First-principles data

Calculations on the (001) surface of rock-salt MgS (space group Fm-3m) (7.8 Å film) with DFT-r2SCAN yield an EA of 2.38 eV.

Calculations on rhombohedral Ge3Si(11-20) surface (space group R3m) (film thickness: 7.9 Å, termination: H) with PBEsol+D3(BJ)-ATM yield an EA of 3.30 eV.